First-principles data

formula, space group, system, method, result
Ru (ruthenium), -, "(0001) slab, 17.2 Å film", PET-OMat-S (machine-learned potential), specific surface energy 2.4 J m⁻²
Pd2SiGe, No. 26, -, DFT (LDA), density of electronic states g(E) within roughly 0.2 eV on either side of the Fermi level 0.245 states/eV per atom